First-principles data

## Li2CaCeBr8 (P-1)
r2SCAN+rVV10 results
mean Bader charge (Li): 0.90 e
mean Bader charge (Ca): 1.57 e
mean Bader charge (Ce): 2.06 e
mean Bader charge (Br): -0.68 e

## Mn20Si12C (P2/m)
r2SCAN results
mean Bader charge (Mn): 0.42 e
mean Bader charge (Si): -0.58 e
mean Bader charge (C): -1.37 e

## C9H11N3O4 (P2_1)
r2SCAN+rVV10 results
mean Bader charge (C): 0.60 e
mean Bader charge (H): 0.33 e
mean Bader charge (O): -1.26 e
mean Bader charge (N): -1.33 e

## KMgAuSe2 (Cmme)
r2SCAN+rVV10 results
mean Bader charge (K): 0.84 e
mean Bader charge (Mg): 1.65 e
mean Bader charge (Au): -0.20 e
mean Bader charge (Se): -1.15 e

## VCo4Pt (P6/mmm)
r2SCAN results
mean Bader charge (V): 1.15 e
mean Bader charge (Co): -0.01 e
mean Bader charge (Pt): -1.12 e

## GeTe (germanium telluride) (Cmcm)
r2SCAN+rVV10 results
mean Bader charge (Ge): 0.41 e
mean Bader charge (Te): -0.41 e

## La4Co2Pd (I-42d)
r2SCAN results
mean Bader charge (La): 1.06 e
mean Bader charge (Co): -1.42 e
mean Bader charge (Pd): -1.40 e

## Tl2CoGeO6 (R3)
r2SCAN+U results
mean Bader charge (Tl): 1.62 e
mean Bader charge (Co): 1.43 e
mean Bader charge (Ge): 2.50 e
mean Bader charge (O): -1.19 e

## VRuIr2 (Ama2)
r2SCAN results
mean Bader charge (V): 1.31 e
mean Bader charge (Ru): -0.13 e
mean Bader charge (Ir): -0.59 e

## monazite-type lead chromate
r2SCAN results
mean Bader charge (Pb): 1.60 e
mean Bader charge (Cr): 2.18 e
mean Bader charge (O): -0.94 e

## TlCuZrSe3 (Cmcm)
r2SCAN results
mean Bader charge (Tl): 0.64 e
mean Bader charge (Cu): 0.33 e
mean Bader charge (Zr): 2.01 e
mean Bader charge (Se): -1.00 e

## Fe2Co3Al (Cmmm)
r2SCAN results
mean Bader charge (Fe): 0.26 e
mean Bader charge (Co): -0.80 e
mean Bader charge (Al): 1.88 e

## YCu2O4 (C2/c)
r2SCAN results
mean Bader charge (Y): 2.27 e
mean Bader charge (Cu): 1.18 e
mean Bader charge (O): -1.16 e

## Sr6GaN (C2/m)
r2SCAN+rVV10 results
mean Bader charge (Sr): 0.79 e
mean Bader charge (Ga): -2.64 e
mean Bader charge (N): -2.08 e

## Cs2NiP2S6 (P2_1/c)
r2SCAN+rVV10 results
mean Bader charge (Cs): 0.84 e
mean Bader charge (Ni): 0.88 e
mean Bader charge (P): 1.45 e
mean Bader charge (S): -0.91 e

## Sr2PdZn6 (P-3m1)
r2SCAN results
mean Bader charge (Sr): 1.32 e
mean Bader charge (Pd): -1.04 e
mean Bader charge (Zn): -0.27 e